First-principles data

1. InGaZnO4 (amorphous), O atom (bonded to 2 Ga and 1 Zn at 1.83 to 1.99 Å), defect-free, quenched sample 5: LAK on r2SCAN geometries (remark: such values missed their lab check; a learned potential made the glass; the sign means little, as η is near 1) ¹⁷O QCC (C_Q) -5.37 MHz